DFT results

Formula & Case & Theory & Remark & O 1s BE shift vs. mean O BE of the defect-free film [eV] \\
\hline
InGaZnO$_{4}$ quenched into the amorphous state at 270 K ps⁻¹ & O atom (of a hydroxyl; neighbours Zn at 1.96 Å (which has 4 O), Zn at 1.99 Å (4 O), Zn at 2.16 Å (5 O); H at 0.990 Å; 0.99 Å from the defect) at an O vacancy holding two H (charge +2; as one H on metal and a hydroxyl; the missing O was bonded to 2 Ga and 1 Zn; nearest metals Ga at 1.8 Å, Zn at 1.9 Å, Ga at 2.4 Å, In at 2.8 Å and Zn at 3.6 Å) & HSE06 ΔSCF on r2SCAN geometries & a learned potential made the glass; includes a lasting rearrangement of the glass; without the cell's charged background, about 0.2 eV higher per unit of positive charge & 2.07 \\